First-principles data

## Pd9Pt2Au (P4/mmm, no. 123)
r2SCAN results
shortest Pd–Pd distance: 2.76 Å
minimum Pd–Pt interatomic distance: 2.76 Å
minimum Pd–Au interatomic distance: 2.78 Å

## RbLiPm2Se4 (Cmcm)
r²SCAN+rVV10 results
minimum Li–Se interatomic distance: 2.49 Å
minimum Pm–Se interatomic distance: 2.91 Å
minimum Rb–Se interatomic distance: 3.38 Å